Calculated properties

1. diamond cubic Si, copper at a substitutional site, overall spin moment 0 μB when the defect charge is -1, 1 μB when it is -2: r²SCAN (remark: the spin is unsure; such barriers missed their lab check, and real ones can be far lower) electron capture barrier Eb (classical, CCD, initial charge state q = -1) 0.01 eV, activation barrier for capture of an electron at charge -1, Marcus model 0.01 eV, hole capture barrier from Marcus theory (initial charge state -2) 1.40 eV
2. gaseous SnCl2(OH)2: PBE0-D3(BJ) R(Sn-Cl), central atom-ligand 2.306 Å, R(Sn-O), central atom-ligand 1.932 Å, intrinsic atomic orbital (IAO) charge of the central Sn atom 1.61 e, q_Bader(Sn), central atom 2.28 e
3. gaseous AlCl2(OH), name: dichloro(hydroxo)aluminium: binary-encounter-Bethe (BEB) theory on Hartree-Fock orbitals with an ωB97M-V threshold (remark: not checked against measurements) Maxwellian EII rate coefficient at kT_e = 2 eV 1.1e-16 m³/s, Maxwellian EII rate coefficient at kT_e = 3 eV 1.3e-15 m³/s, Maxwellian EII rate coefficient at kT_e = 5 eV 1.1e-14 m³/s, Maxwellian EII rate coefficient at kT_e = 10 eV 6.3e-14 m³/s
4. substitutional SH on the Se site in freestanding single-layer 1T-PtSe2: HSE06 (remark: a hybrid suits the metal reservoir poorly; a lower bound, as the guest's own compounds aren't counted; not checked against measurements) formation energy when neutral (Pt-rich, with S from α-S and H from H2 gas) -0.04 eV, formation energy when neutral (Se-rich, with S from α-S and H from H2 gas) 0.73 eV
5. polar orthorhombic (Pca21) ZrO2 with Al on 12.5% of the cation sites and Ta on 12.5% of the cation sites, mechanically free, single Zr24Al4Ta4O64 SQS, monodomain, long axis as 1, polarization as 3, sign of P taken from the fluorite reference: r2SCAN+rVV10 (remark: not checked against measurements; uncertain, as one strain is very soft) piezoelectric strain constant d33 -3.1 pm/V, piezoelectric strain constant d31 -11.6 pm/V, piezoelectric strain constant d32 -1.9 pm/V, piezoelectric strain constant d15 -10.5 pm/V, piezoelectric strain constant d24 8.6 pm/V
6. corundum (Al2O3), substitutional tantalum on the aluminum site, lowest formation energy configuration for each q: r²SCAN (remark: not checked against measurements) lowest principal value of the defect elastic dipole, q = +2, Fermi energy at the valence-band maximum (expansion positive) 10.5 eV, intermediate principal value of the elastic dipole tensor (positive = expansive) for charge state +2, Fermi level at the VBM 10.5 eV, most positive principal value of the elastic dipole tensor for charge state +2, Fermi level pinned at the VBM (positive for an expansive defect) 26.2 eV
7. Cl substituting for Si at the coincidence interface of B20 CoSi(001) with bcc Ta(110), substituting for Si 0.7 Å from the interface plane, one solute atom per 1.15 nm², matched at 6:15 surface cells, rotated by 1°, Ta strained by 2.7% and -3.2%: r²SCAN (remark: not checked against measurements; an idealized interface, with no sites tried inside the Ta; the host has moments that may be an artifact; the interface was relaxed in a higher electronic state) energy change on moving the solute from a substitutional site in bulk CoSi to the segregation site -2.38 eV
8. gas-phase ion-pair formation e⁻ + SiCl2(OMe) → SiCl(OMe)⁺ + Cl⁻ + e⁻: ωB97M-V//ωB97X-D3(BJ) (remark: not checked against measurements) thermodynamic threshold (T = 0 K) 8.13 eV
9. elementary step cyclo[C(CH2CH3)(SiCl2)CHCHCHCH]* ⟶ cyclo[C(CH2CH3)(SiCl)CHCHCHCH]* + Cl* on the Ni-terminated (100) facet of δ-Ni2Si in the cell setting b < a < c: harmonic transition-state theory on optB88-vdW//rev-vdW-DF2 (remark: the same calculation in rev-vdW-DF2 missed its lab check on barriers) log₁₀ of the forward rate constant kf (s⁻¹) at 200 °C 9.8, log₁₀ of the forward rate constant kf (s⁻¹) at 300 °C 10.3, log₁₀ of the forward rate constant kf (s⁻¹) at 400 °C 10.7, log10 of the reverse rate constant in s⁻¹ at 300 °C, per site at unit coverages 10.3
10. InGaZnO4 (R3m) with Ce on 25% of the Ga sites (3.1×10²¹ cm⁻³), crystal with Ga and Zn in separate layers, periodic array of neutral dopants, at the undoped r2SCAN lattice, no spin-orbit coupling: LAK on r2SCAN geometries (remark: the same calculation in HSE06 missed its lab check; dopant states pin the Fermi level, so the carrier count is an estimate) theoretical change in the gap between the host-like VBM and CBM on doping 0.124 eV
11. gas-phase dissociative electron attachment e⁻ + P(OH)3 → P(OH)2⁻ (as loosely held pieces) + OH: CCSD(T)//ωB97X-D3(BJ) (remark: not checked against measurements; a ground state's spin is unsure) thermodynamic threshold (T = 0 K) 3.84 eV
12. the gas-phase dissociative ionization e⁻ + AlF3(OMe2) → AlF2(OMe2) + F⁺ + 2 e⁻: ωB97M-V//ωB97X-D3(BJ) (remark: not checked against measurements) thermodynamic threshold (T = 0 K) 24.62 eV
13. bare bixbyite-type Y2O3(111), reaction Y* + BBr3(g) → [1 B in Y's place]* + YBr3(g) at a top Y atom (originally bonded to 5 O), 1.94 nm² surface cell: RPBE//r2SCAN+rVV10 (remark: not checked against measurements) ΔE_rxn of the conversion 0.00 eV
14. CO adsorbed on Si-terminated IrSi(011) (axes b < a < c): optB88-vdW//rev-vdW-DF2 (remark: the same calculation in rev-vdW-DF2 missed its lab check on binding energies) harmonic free energy of adsorption at 10 Pa and 200 °C -0.24 eV, harmonic free energy of adsorption at 10 Pa and 300 °C 0.00 eV, harmonic free energy of adsorption at 10 Pa and 400 °C 0.24 eV
15. Ga-P bond breaking by HF(aq) in GaP modeled as a Ga(OH)2(H2O)-PH2 cluster, pathway with the entering group first bound to the metal, at 1 M etchant with 6 more explicit waters: LC-ωPBE-D3(BJ)/SMD//B3LYP-D4 (remark: this method missed its lab check; in ωB97M-V/SMD it lies below a neighboring minimum, so is no barrier from that side; includes the metal's uptake of water; the metal may hold too few waters) ΔG(TS3, Ga–P cleavage) vs. separated reactants at 25 °C -13.9 kJ/mol
16. CHCNH(a) → CNH(a) + CH(a) on the rhodium (111) surface: harmonic transition-state theory on optB88-vdW//rev-vdW-DF2 (remark: the same calculation in rev-vdW-DF2 missed its lab check on barriers) log₁₀ of the forward rate constant kf (s⁻¹) at 200 °C 5.1, log₁₀ of the forward rate constant kf (s⁻¹) at 300 °C 6.6, log₁₀ of the forward rate constant kf (s⁻¹) at 400 °C 7.6, log10 of the reverse rate constant in s⁻¹ at 300 °C, per site at unit coverages 0.4
17. underdense amorphous InGaZnO4 of density 4.75 g/cm³, O atom (neighbours Ga at 1.83 Å (which has 4 O), Ga at 1.84 Å (4 O), Zn at 2.03 Å (4 O)), sample 2, generated by quenching, no defect introduced, smeared by 1 eV, energy axis anchored to the peak position measured for ZnO: LAK with a full core hole on r2SCAN geometries (remark: not checked against measurements; a learned potential made the glass) O K-edge XAS cross section at the maximum of the sole peak 1.28 Mb
18. 8-formula-unit BaTiO3 perovskite supercell with 6 Sn substituted for Ti, single stress-free SQS cell, P4mm: r2SCAN+rVV10 (remark: not checked against measurements) effective coordination number (ECN) of tin 6, maximum tin offset with respect to its site in the ideal structure 0.02 Å, average bond length at the Ti sites 1.954 Å, shortest Ti–ligand distance 1.821 Å, effective coordination number (ECN) of titanium 5.2, maximum titanium offset with respect to its site in the ideal structure 0.15 Å
19. NH(ads) on RuAl(110), mixed Al–Ru termination, surface cell area 1.01 nm²: rev-vdW-DF2 work function Φ at 12.8 nm⁻² 3.04 eV, mean Bader charge per adsorbate at 12.8 per nm² -1.07 e
20. dissociation of adsorbed CH4 into adsorbed CH3 and H on Mo/N-terminated β-Mo2N(001): rev-vdW-DF2 (remark: not checked against measurements) ΔEr (each adsorbed species calculated separately) -0.08 eV
21. an extra Au atom in amorphous As2Se3, charge 0, mean over cells' lowest sites: r²SCAN (remark: a learned potential made the glass; the guest binds to a flaw of the glass in some cells; charge or spin leaves the guest in some cells) net Bader charge of Au -0.02 e, net spin moment 1 μB
22. near-interface N dangling bond back-bonded to two Al and one Ga for SiO2 on polar Al0.25Ga0.75N faces, 0.8 Å into the Al0.25Ga0.75N from interface 2, the N face, (000-1), of Al0.25Ga0.75N against SiO2, total charge 0, reaction: N• + H2 → N-H + H: r2SCAN+rVV10 + transition-state theory with a kT/h prefactor (remark: one path at one site in one model; not checked against measurements) decadic logarithm of the ZPVE-corrected rate constant of the reverse reaction in s⁻¹ at 125 °C 6.4, decadic logarithm of the ZPVE-corrected rate constant of the reverse reaction in s⁻¹ at 400 °C 9.3
23. the gas-phase ion-pair formation e⁻ + InCl3(NCMe) → InCl2(NCMe)⁺ + Cl⁻ + e⁻, NCMe: acetonitrile: B2GP-PLYP-D3(BJ)//ωB97X-D3(BJ) (remark: not checked against measurements) thermodynamic threshold (T = 0 K) 7.09 eV
24. C-type Dy2O3, tantalum interstitial: DD-RSH-CAM (remark: a lower state may be missing; spin-orbit coupling matters here, and is left out; less sure for a partly filled d or f shell; the host's gap may be too wide; this method missed its lab check) (2+/+) thermodynamic transition level above the valence band edge 5.29 eV, (2+/+) thermodynamic transition level below the conduction band edge 1.44 eV, (+/0) thermodynamic transition level above the valence band edge 5.65 eV, (+/0) thermodynamic transition level below the conduction band edge 1.09 eV, (0/−) thermodynamic transition level above the valence band edge 6.10 eV, (0/−) thermodynamic transition level below the conduction band edge 0.63 eV